Calculated properties

According to AM05, W substituting for Ta (site 2 of 2) in Ta3Ti2VC6 (P-1) (1 in 6) has a density of states within about 0.4 eV of the Fermi level of 0.365 states/eV per atom.